Simulation summary

Formula	Space group	Method	Result
gold indium germanide Au₂InGe	R3̄m	r2SCAN	ε2^inter(0.5 eV) 45; ε2^inter(0.75 eV) 41; ε2^inter(1 eV) 41; ε2^inter(1.25 eV) 38; ε2^inter(1.5 eV) 24; ε2^inter(2 eV) 19
intermetallic Sc₂AuAl₃	R3̄m	r2SCAN	ε2^inter(3 eV) 9.7; ε2^inter(5 eV) 12
intermetallic RhPdGa	I4mm	r2SCAN	ε2^inter(3 eV) 11; ε2^inter(5 eV) 6.0
intermetallic Sr₂PtAg₂	Cmcm	r2SCAN	ε2^inter(3 eV) 7.4; ε2^inter(5 eV) 3.5
Ca2Rh5B2Bi	P4/mbm	r2SCAN	ε2^inter(3 eV) 12; ε2^inter(5 eV) 9.2
As₂AuSc₆Se₃	C2/m	r2SCAN	ε2^inter(0.5 eV) 49; ε2^inter(0.75 eV) 32; ε2^inter(1 eV) 22; ε2^inter(1.25 eV) 15; ε2^inter(1.5 eV) 9.9; ε2^inter(2 eV) 6.6
intermetallic SrAgIn₁₁	C2/m	r2SCAN	ε2^inter(3 eV) 7.3; ε2^inter(5 eV) 1.6
MgAg2Au	I-4m2	r2SCAN	ε2^inter(3 eV) 4.4; ε2^inter(5 eV) 3.9
delta-titanium hydride	-	r2SCAN	ε2^inter(3 eV) 11; ε2^inter(5 eV) 3.7
intermetallic BaRhPdAl₅	Imm2	r2SCAN	ε2^inter(0.5 eV) 60; ε2^inter(0.75 eV) 40; ε2^inter(1 eV) 38; ε2^inter(1.25 eV) 25; ε2^inter(1.5 eV) 21; ε2^inter(2 eV) 12
intermetallic Hf₃TaNi₂	Fmm2	r2SCAN	ε2^inter(3 eV) 13; ε2^inter(5 eV) 7.3
intermetallic Pt₂AuZn₈	Immm	r2SCAN	ε2^inter(3 eV) 11; ε2^inter(5 eV) 5.2